Task: estimate the optB88-vdW//r²SCAN+rVV10 result for the reaction [O]* + Mo(NMe2)4 → NMe2* + [O]Mo(NMe2)3 (Mo(NMe2)4 = tetrakis(dimethylamido)molybdenum) at a full inhibitor layer of acetic acid (bound by AcOH → C2H3O* + O* + ½ H2; 3.9 per nm²) on clean Mo(110) (simulation cell cross-section 1.54 nm²) (remark: not checked against measurements).
Answer: reaction energy (from the separated reactants to the separated products) 0.66 eV

Q: What does rev-vdW-DF2 give for decomposition of adsorbed CCH₂CH₂CCCHCHC to adsorbed CCH₂CH₂C and adsorbed CCHCHC on the Ru(0001) surface (remark: not checked against measurements)?
A: The reaction energy (each species adsorbed separately) is -0.43 eV.

Task: estimate the rev-vdW-DF2 result for MoO(NH)Cl₄* → MoO(NH)Cl₃* + Cl* on the Mo/N-terminated β-Mo₂N(001) surface (remark: this method puts whole depositions too far uphill).
Answer: reaction energy (each species adsorbed separately) -2.49 eV

Task: estimate the optB88-vdW//rev-vdW-DF2 result for the reaction TaI₅* + H* → TaI₄* + HI* on Si-terminated TaSi₂(101̄2) (remark: this method puts whole depositions too far uphill).
Answer: reaction energy (each species adsorbed separately) 0.33 eV

Task: estimate the optB88-vdW//r²SCAN+rVV10 result for the reaction [C4H4N]* + MoCl5 → Cl* + [C4H4N]MoCl4 at a full inhibitor layer of pyrrole (bound by pyrrole + OH* → C4H4N* + H2O; 2.7 per nm²), less one molecule per cell, on a-Al₂O₃ slab with 7.2 surface OH per nm² (simulation cell cross-section 1.11 nm²) (remark: not checked against measurements; in the adsorbed product the ligand only bridges to the surface; one patch of a glass that a learned potential made; the slab has a lower form).
Answer: reaction energy (from the separated reactants to the adsorbed products) -1.16 eV

Task: estimate the r²SCAN+rVV10//rev-vdW-DF2 result for the reaction MoO2Br2* + SiCl3* → MoO2Br* + SiBrCl3* on Si-terminated hexagonal MoSi2(10-11) (remark: this method puts whole depositions too far uphill).
Answer: reaction energy (each species adsorbed separately) 0.45 eV

Q: What does RPBE//rev-vdW-DF2 give for decomposition of adsorbed Ir(CH₂CHCH₂)(CO) to adsorbed Ir(CO) and adsorbed CH₂CHCH₂ on the Ir(211) surface (remark: this method puts whole depositions too far uphill)?
A: The reaction energy (each species adsorbed separately) is -0.51 eV.

Task: estimate the r²SCAN+rVV10//rev-vdW-DF2 result for the surface step RhF₆* + Si* → RhF₅* + SiF* on the (111) face of rhodium (remark: this method puts whole depositions too far uphill; the energy of spin polarization is rev-vdW-DF2's; the slab's lower magnetic state isn't used).
Answer: reaction energy (each species adsorbed separately) -3.36 eV

Q: What does RPBE//r²SCAN+rVV10 give for the reaction SiHCl3(g) → SiCl3* + H* (dissociative adsorption) at two neighbouring rebonded atoms at a step's foot (bare Si and bare Si) on clean 2×1-reconstructed Si(001) surface containing rebonded SB steps (periodic surface cell, 4.73 nm²) (remark: not checked against measurements; a structure isn't fully relaxed; its electronic state is in doubt; the steps were kept buckled, though a level form with spins is lower in some methods)?
A: The reaction energy (from the separated reactants to the product) is -1.67 eV.

Q: What does r²SCAN+rVV10 give for the reaction O-[C4H12NSi]* + HfCl4 → O-HfCl3* + [C4H12NSi]Cl at a full inhibitor layer of bis(dimethylamino)dimethylsilane (bound by SiMe2(NMe2)2 + H* → SiC4H12N* + C2H7N; 2.1 per nm²) on a-SiO₂ slab with 4.1 surface OH per nm² (simulation cell cross-section 1.45 nm²) (remark: not checked against measurements; one patch of a glass that a learned potential made; other bonds change too; the slab has a lower form)?
A: The reaction energy (from the separated reactants to the adsorbed products) is -0.79 eV and the reaction energy (from the separated reactants to the separated products) is -0.15 eV.

Q: What does optB88-vdW//rev-vdW-DF2 give for SiBrCl₂* decomposition to SiBrCl* + Cl* on the Si termination of C49-TiSi₂(021) in the a < c < b cell setting (remark: not checked against measurements)?
A: The reaction energy (each species adsorbed separately) is -0.53 eV.

Q: What does rev-vdW-DF2//r²SCAN+rVV10 give for the reaction Hf(OiPr)4 → Hf(OiPr)3* + OiPr* (Hf(OiPr)4 = tetraisopropoxohafnium) at a full inhibitor layer of acetic acid (bound by AcOH → C2H3O2* + ½ H2; 7.4 per nm²), less one molecule per cell, on clean W(110) (simulation cell cross-section 1.48 nm²) (remark: not checked against measurements; the inhibitors move aside, over an unknown barrier)?
A: The reaction energy (from the separated reactants to the adsorbed products) is 1.79 eV.

Task: estimate the r²SCAN+rVV10//rev-vdW-DF2 result for the elementary step CH₃O* → CH₃* + O* on the Si-terminated (011) surface of IrSi (axes b < a < c) (remark: not checked against measurements).
Answer: reaction energy (each species adsorbed separately) 0.06 eV

Task: estimate the RPBE//r²SCAN+rVV10 result for the reaction H* + H* → H2(g) (recombinative desorption) at two neighbouring rebonded atoms at a step's foot (Si-H and Ge-H) on otherwise adsorbate-free Si(001)-(2×1) slab containing rebonded SB steps (periodic surface cell, 4.73 nm²) (remark: not checked against measurements; a structure isn't fully relaxed; the steps were kept buckled, though a level form with spins is lower in some methods).
Answer: reaction energy (to the separated products) 1.29 eV, reaction energy (to the adsorbed products, before desorption) 1.32 eV and desorption energy of the gaseous product -0.03 eV

Task: estimate the RPBE//r²SCAN+rVV10 result for the etch step *Ti + *Cl → TiCl(g) (the Ti is an adatom, and takes Cl from the terrace) on Ti(0001) with 0.8 Cl per nm² on its terrace (1.19 nm² cell) (remark: not checked against measurements; its electronic state is in doubt; r2SCAN+rVV10's magnetism here may be an artefact).
Answer: reaction energy (to the adsorbed products, before desorption) 0.08 eV

Task: estimate the rev-vdW-DF2 result for the surface reaction CH₂C(CH₂)NCH_ads → CH₂C(CH₂)N_ads + CH_ads on CoSi₂(111), Si termination (remark: not checked against measurements).
Answer: reaction energy (each species adsorbed separately) 0.17 eV